Calculated properties

[DFT (PBE)] Nb2Mo2Se5S [Pm], +2.4% biaxial strain in the (001) plane, other dimensions held: average distance from each atom to its closest neighbor = 2.542 angstrom, shortest Se nearest-neighbour distance = 2.460 angstrom, longest Se–X distance (X = first-shell neighbor) = 3.163 angstrom